First-principles data

Compound & Symmetry & Case & Functional & Remark & Result & experimental value \\
\hline
Nb2Mo2AlC3 & P63/mmc & Cd substituting for Al, 25% Cd & LDA & - & near-Fermi-level density of states (DOS, window half-width ≈ 0.4 eV) 0.441 states/eV per atom & - \\
CoCu & R3m & copper-site gold (AuCu) (site 4 of 4), 25% Au substitution & PBEsol & - & near-Fermi-level density of states (DOS, window half-width ≈ 0.4 eV) 0.887 states/eV per atom; spin polarization around the Fermi energy -61.68 %; M_tot per cell 6.462 Bohr magnetons; highest spin moment of any atom 1.698 Bohr magnetons & - \\
Cd8Se5Te3 & P3m1 & neutral tellurium vacancy defect (VTe) (site 1 of 3), relative to the pure elements, supercell of 48 atoms & N12 & doubtful: it includes the strain energy of another functional's geometry & formation enthalpy 2.40 eV & - \\
MoP & P3m1 & molybdenum-site calcium (CaMo), 1/18 substitution & r²SCAN & - & substitutional energy 1.55 eV & - \\
GaP (001) & P42/mnm & film thickness 7.7 Å & SCAN+rVV10 & doubtful: it includes the strain energy of another functional's geometry & surface formation energy 0.90 J m-2 & GaP (F-43m): surface energy 2.6 J/m² (single crystal, (100) face, indentation bend fracture) \\
Ag5PdAl9 & R3 & - & EAM (force field) & - & maximum phonon frequency at Γ (simulation cell) 274.6 cm⁻¹; excess enthalpy over a mechanical mixture of P-3m1 Ag2Al3 and P-3m1 Pd2Al3 1.891 meV/atom & - \\
Sc4InBiN2 & P-6m2 & neutral indium vacancy defect (VIn), relative to the pure elements, supercell of 32 atoms & LDA & doubtful: it includes the strain energy of another functional's geometry & formation enthalpy 2.40 eV & - \\
cubic perovskite BaMoO3 & Pm-3m & molybdenum-site tin (SnMo), 1/8 substitution & HSEsol & - & near-Fermi-level density of states (DOS, window half-width ≈ 0.4 eV) 0.234 states/eV per atom & - \\
Y2Cr2CoAl & C2/m & - & PET-OMat-S (machine-learned potential) & - & Voigt–Reuss–Hill shear modulus 38.48 GPa; Hill Young's modulus EH 97.03 GPa; maximum phonon frequency at Γ (simulation cell) 310.8 cm⁻¹; polycrystalline Poisson's ratio ν (Hill average) 0.261; polycrystalline longitudinal elastic wave velocity vl 4.575 km/s; polycrystalline transverse sound velocity 2.603 km/s & - \\
CoPt3 & Pm-3m & platinum-site tantalum (TaPt), 1/24 substitution & r2SCAN+rVV10 & - & near-Fermi-level density of states (DOS, window half-width ≈ 0.4 eV) 0.740 states/eV per atom; spin polarization around the Fermi energy -26.06 %; highest spin moment of any atom 2.271 Bohr magnetons & - \\
CaScTiPt2 (100) & I-4m2 & film thickness 6.6 Å & rev-vdW-DF2 & - & near-Fermi-level density of states (DOS, window half-width ≈ 0.2 eV) 1.136 states/eV per atom & - \\
zircon GdVO4 & - & oxygen-site bromine (Br_O), 1/24 substitution & PBEsol & - & substitutional energy 4.40 eV & - \\